## cadmium germanium diarsenide, (110) slab, thickness: approx. 8 Å, indexing: ordered cell
PBEsol results
VBM depth below vacuum: 5.0 eV

## CuBiSCl2 (space group Cmcm), (100) surface, 4.0 Å film
r²SCAN+D3(BJ) results
VBM depth below vacuum: 6.2 eV